DFT results

| Compound | Symmetry | Functional | Sommerfeld constant γ [mJ/(mol K²)] |
|---|---|---|---|
| SrRhIr | No. 74 | PBEsol with the coupling to phonons | 23.70 |
| SrPtP | No. 194 | PBEsol with the coupling to phonons | 6.04 |
| PbAs3 | R-3m | PBEsol with the coupling to phonons | 3.42 |
| MgRhSb | No. 216 | PBEsol with the coupling to phonons | 5.96 |